Simulation summary

Q: What does DFT-r2SCAN give for SrNiGe₃ (space group Fmm2)?
A: The lattice parameter a is 6.172 Å, the b-axis lattice constant is 6.174 Å, the c is 9.965 Å, the theoretical density is 6.370 g/cm³, the mean NN distance is 2.546 Å and the average distance d_avg from Ge to the 4 nearest atoms is 2.584 Å.

Task: estimate the DFT-r2SCAN result for scheelite CaWO₄ (under uniaxial strain of -3% in the [001] direction).
Answer: E_strained − E_unstrained 4.454 meV/atom and uniaxial stress (tension positive) -3.738 GPa